Computed values

Within r²SCAN, near-interface W_In in an a-Al2O3/a-In3GaZn2O8 stack (at a depth of 0.3 Å in amorphous In3GaZn2O8 from interface 1) (remark: one site in one model; one charge is only metastable; the same calculation in HSE06 missed its lab check) is found to have a +3/+2 CTL referenced to the VBM of amorphous In3GaZn2O8 of 2.26 eV.

Within HSE06, oxygen vacancy with incorporated nitrogen near the interface between amorphous HfO2 and the amorphous In3GaZn2O8 beneath it (at a depth of 0.0 Å in amorphous HfO2 from interface 2) (remark: one site in one model; the glass itself may hold the carrier; includes a wider rearrangement of the stack; this method missed its lab check) is found to have a +3/+2 CTL referenced to the VBM of amorphous In3GaZn2O8 of 1.43 eV and a +2/-1 CTL referenced to the VBM of amorphous In3GaZn2O8 of 2.07 eV.